Simulation summary

Q: What does PBEsol+U give for Li2MgSnS4 (Pc)?
A: The calculated bandgap energy is 2.52 eV.